DFT results

formula  case  theory  remark  Arrhenius activation energy for molecular desorption (250 °C) [eV]  log10[k_des,mol (s⁻¹)] at 150 °C  log10[k_des,mol (s⁻¹)] at 250 °C  log10[k_des,mol (s⁻¹)] at 350 °C
amorphous HfO2 with 6.7 OH per nm²  HfCl4 adsorbed on a full inhibitor layer of 1,2,4-triazole (bound by triazole + OH* → C2H2N3* + H2O; 4.2 per nm²), 1.19 nm² cell  transition-state theory on HSE06-D3(BJ)//r2SCAN+rVV10  not checked against measurements; one patch of a glass that a learned potential made; with estimated vibrations  1.51  0.2  3.7  6.0